Calculated properties

With DFT (r2SCAN), we obtain for a Ga atom (bonded to 4 O; 3.68 Å from the defect) at an O vacancy holding one H (charge -1; as H on metal; the missing O was bonded to 1 In and 2 Ga; nearest metals Ga at 1.6 Å, Ga at 2.0 Å, In at 2.2 Å, Ga at 3.3 Å and Ga at 3.3 Å) in amorphous In-Ga-O with In:Ga = 1:5 (remark: not checked against measurements; a learned potential made the glass; metals trap two of the electrons, and in HSE06 such forms are almost never as stable as charge +1; without the cell's charged background, about 0.2 eV higher per unit of positive charge; with the core hole its sign may differ) an initial-state Ga 1s binding energy relative to the average for gallium in the defect-free film of 0.01 eV and an initial-state contribution to the Ga 1s binding energy shift, referenced to the same atom with no defect present of -0.19 eV.